{"compound": "Sb6TeO12", "space_group": "#148", "method": "GGA-PBEsol", "formation enthalpy [eV atom⁻¹]": -1.3}
{"compound": "Zn4P6N12S", "space_group": "#217", "method": "PET-OMat-S (machine-learned potential)", "formation enthalpy [eV atom⁻¹]": -0.6}
{"compound": "Y2SbTe", "space_group": "Fd-3m", "method": "GGA-PBEsol", "formation enthalpy [eV atom⁻¹]": -1.3}
{"compound": "Mn2RuZnC", "space_group": "#123", "method": "vdW-DF2", "remark": "not the ground state; doubtful", "formation enthalpy [eV atom⁻¹]": 0.0}
{"compound": "NbCrB2", "space_group": "Amm2", "method": "MACE-MPA-0 (machine-learned potential)", "formation enthalpy [eV atom⁻¹]": -0.6}
{"compound": "TaAg5", "space_group": "P-62m", "method": "HSE", "remark": "doubtful: it includes the strain energy of another functional's geometry", "formation enthalpy [eV atom⁻¹]": 0.3}
{"compound": "Hg2Pb3SnS6", "space_group": "#156", "method": "PET-OMAD-S (machine-learned potential)", "formation enthalpy [eV atom⁻¹]": -0.4}
{"compound": "Ti3Re8Al", "space_group": "P3m1", "method": "r²SCAN", "formation enthalpy [eV atom⁻¹]": -0.2}
{"compound": "Zr3TaPt4Pd8", "space_group": "I4/mmm", "method": "GAM", "formation enthalpy [eV atom⁻¹]": -0.6}
{"compound": "TiTa4Mn5", "space_group": "#123", "method": "r²SCAN", "formation enthalpy [eV atom⁻¹]": -0.1}
{"compound": "FrAgCu2S2", "space_group": "#12", "method": "HSE", "remark": "doubtful: it includes the strain energy of another functional's geometry", "formation enthalpy [eV atom⁻¹]": -0.6}
{"compound": "Ru4IrCoSi2", "space_group": "#115", "method": "GGA-PBEsol", "formation enthalpy [eV atom⁻¹]": -0.1}
{"compound": "Cu4NiSn", "space_group": "#5", "method": "MACE-MPA-0 (machine-learned potential)", "formation enthalpy [eV atom⁻¹]": 0.0}
{"compound": "HfSiGe2O8", "space_group": "C2/m", "method": "revTPSS", "remark": "doubtful: it includes the strain energy of another functional's geometry", "formation enthalpy [eV atom⁻¹]": -2.3}
{"compound": "Hf6ZnBi2", "space_group": "P-62m", "method": "GGA-PBEsol", "formation enthalpy [eV atom⁻¹]": -0.2}
{"compound": "NiP", "space_group": "#63", "method": "r²SCAN", "formation enthalpy [eV atom⁻¹]": -0.4}